Calculated properties

1. the gas-phase reaction InMe2Br → InMeBr + Me: PBE0-D3(BJ) (remark: not checked against measurements) bond dissociation enthalpy at 298 K 250.1 kJ/mol, reaction entropy at 298 K and 1 bar 155 J/(mol K)
2. gas-phase reaction Ru(EtCp)Et(CO)2 → RuEt(CO)2 + EtCp: ωB97M-V//PBE0-D3(BJ) (remark: not checked against measurements; unsure, as CCSD(T) disagrees) bond dissociation enthalpy at 298 K 364.8 kJ/mol, Gibbs energy of reaction at 298 K and 1 bar 300 kJ/mol, Gibbs energy of reaction at 500 K and 1 bar 255 kJ/mol, Gibbs energy of reaction at 700 K and 1 bar 210 kJ/mol
3. gas-phase reaction TiCl2(OH)2 → TiCl2(OH) + OH: ωB97M(2)//PBE0-D3(BJ) (remark: not checked against measurements) bond dissociation enthalpy at 298 K 429.7 kJ/mol
4. gas-phase reaction BaEt2 → BaEt + Et: ωB97M(2)//PBE0-D3(BJ) (remark: not checked against measurements) bond dissociation enthalpy at 298 K 174.4 kJ/mol
5. the gas-phase reaction TaH5 → TaH4 + H: r²SCAN-D4//PBE0-D3(BJ) (remark: not checked against measurements) bond dissociation enthalpy at 298 K 265.5 kJ/mol
6. gas-phase reaction Sc(tfac)3 → Sc(tfac)2 + tfac, tfac: trifluoroacetylacetonato: r²SCAN-D4//PBE0-D3(BJ) (remark: not checked against measurements; the functionals disagree widely) bond dissociation enthalpy at 298 K 415.3 kJ/mol
7. gas-phase reaction Ti(OSiMe3)4 → Ti(OSiMe3)3 + OSiMe3: ωB97M(2)//PBE0-D3(BJ) (remark: not checked against measurements) bond dissociation enthalpy at 298 K 493.2 kJ/mol
8. the gas-phase reaction Ru(C6H6)(cod) → Ru(C6H6) + cod, cod: 1,5-cyclooctadiene: r²SCAN-D4//PBE0-D3(BJ) (remark: not checked against measurements) bond dissociation enthalpy at 298 K 373.6 kJ/mol
9. gas-phase reaction PMe2(OMe) → PMe2 + OMe: PBE0-D3(BJ) (remark: not checked against measurements) bond dissociation enthalpy at 298 K 328.8 kJ/mol, reaction entropy at 298 K and 1 bar 165 J/(mol K)
10. gas-phase reaction Ni(allyl)(hfac) → Ni(allyl) + hfac, hfac: hexafluoroacetylacetonato: r²SCAN-D4//PBE0-D3(BJ) (remark: not checked against measurements) bond dissociation enthalpy at 298 K 514.7 kJ/mol
11. the gas-phase reaction VMeCl3 → VCl3 + Me: ωB97M-V//PBE0-D3(BJ) (remark: unsure, as CCSD(T) disagrees) bond dissociation enthalpy at 298 K 162.9 kJ/mol, Gibbs energy of reaction at 298 K and 1 bar 118 kJ/mol, Gibbs energy of reaction at 500 K and 1 bar 87 kJ/mol, Gibbs energy of reaction at 700 K and 1 bar 57 kJ/mol
12. gas-phase reaction Rh(thd)(cod) → Rh(thd) + cod, cod: 1,5-cyclooctadiene, thd: 2,2,6,6-tetramethyl-3,5-heptanedionato: ωB97M-V//PBE0-D3(BJ) (remark: not checked against measurements; the functionals disagree widely; spin-contaminated; a ground state's spin is unsure) bond dissociation enthalpy at 298 K 353.2 kJ/mol, Gibbs energy of reaction at 298 K and 1 bar 289 kJ/mol, Gibbs energy of reaction at 500 K and 1 bar 243 kJ/mol, Gibbs energy of reaction at 700 K and 1 bar 199 kJ/mol